Computed values

DFT (r2SCAN) predicts that the sodium bismuth telluride NaBiTe2 in P3m1 has an E_f of -0.49 eV/atom.